gaseous MgCp(SMe) (name: (cyclopentadienyl)(methanethiolato)magnesium) was studied in binary-encounter-Bethe (BEB) theory on G0W0 levels//ωB97X-D3(BJ) (remark: not checked against measurements), where its total electron-impact ionization cross section at 10 eV equals 0.825 Å², its total electron-impact ionization cross section at 12 eV equals 2.45 Å², its total electron-impact ionization cross section at 15 eV equals 5.22 Å², its total electron-impact ionization cross section at 20 eV equals 10.2 Å², its total electron-impact ionization cross section at 30 eV equals 16.9 Å² and its total electron-impact ionization cross section at 50 eV equals 21.6 Å².